DFT results

We ran PBE0-D3(BJ)/SMD//B3LYP-D4 with no outer waters and a literature proton hydration energy on the aqueous deprotonation reaction [Pb(C3H3O4)(H2O)3]⁺ → [Pb(C3H2O4)(H2O)3] + H⁺ (ligand, in any protonation state: malonate) (remark: the same calculation in ωB97M-V/SMD missed its lab check; the method's mean absolute error on like measurements is 4.1 log units) and found that its acidity constant pK_a at 25 °C is 4.5.
We ran ωB97M-V/SMD//B3LYP-D4 with 12 explicit outer waters on the reaction [Ce(NO3)(H2O)7]²⁺ ⇌ [Ce(NO3)(OH)(H2O)6]⁺ + H⁺ in aqueous solution (ligand, in any protonation state: nitrate) (remark: this method missed its lab check; the method's mean absolute error on like measurements is 1.6 log units) and found that its acidity constant pK_a at 25 °C is 10.9 and its standard free energy of reaction (ΔG°_r, 25 °C) is 62.0 kJ/mol.